Formula & Symmetry & System & Method & Electron affinity [eV] \\
\hline
orthorhombic LaYSe$_3$ & Pnma & (100) facet, Se termination above Se and La, from the bulk band edges & HSE06 & 5.12 \\
Ca2Rh3O8 & C2/m & (31-1) surface, ending in 2 O over Rh, from the bulk band edges & HSE06 & 4.54 \\
monoclinic BaLaBS$_4$ & P2$_1$/m & (10$\bar{1}$) facet, La termination above 2 S, from the bulk band edges & HSE06 & 1.65 \\
monoclinic Sn$_2$OF$_5$ & C2/m & (001) facet, half a layer of Sn termination above F, from the bulk band edges & HSE06 & 4.18 \\
tetragonal potassium tetrabromopalladate(II) (K$_2$PdBr$_4$) & P4/mmm & (110) facet, half a layer of K termination above Br, from the bulk band edges & r2SCAN+rVV10 & 3.53 \\
tetragonal ordered AgGa$_{0.5}$Al$_{0.5}$S$_2$ & I$\bar{4}$ & (101) facet, Ag termination above S, Ag, S and Al, from the bulk band edges & r2SCAN & 3.94 \\
tetragonal ordered Ba$_{0.875}$Sr$_{0.125}$TiO$_3$ & I4mm & (100) facet, Ti$_8$O$_{16}$ termination above Ba$_7$SrO$_8$, from the bulk band edges & HSE06 & 4.00 \\
hexagonal CuAuGa$_2$O$_4$ & P$\bar{6}$m2 & (10$\bar{1}$0) facet, AuO$_2$ termination above 2 Ga, from the bulk band edges & HSE06 & 4.08 \\
Zn2SnGeN4 & I-4 & (101) surface, ending in half a plane of Zn over N and Zn, from the bulk band edges & r2SCAN & 4.93 \\
monoclinic KAsOF$_4$ & P2$_1$/c & (100) facet, K termination above F, from the bulk band edges & HSE06 & 2.43 \\
InGa2Cl7 & Pna21 & (100) surface, ending in Cl over Cl, Cl and InGa, from the bulk band edges & HSE06 & 2.70 \\
monoclinic Ti$_3$SnO$_8$ & P2 & (001) facet, 2 O termination above TiSn, from the bulk band edges & r2SCAN & 4.73 \\